Ba2Zn2GePb (Amm2, orthorhombic) by SG4 -> cell volume per atom 29 Å^3/atom
Hf2Sn3S4Se6 (P3m1) by BEEF-vdW -> cell volume per atom 27 Å^3/atom
SnGeSc2S5 (R3m, rhombohedral) by optB88-vdW -> cell volume per atom 23 Å^3/atom
InRhIrHf (I-4m2, tetragonal) by HSE06 -> cell volume per atom 17 Å^3/atom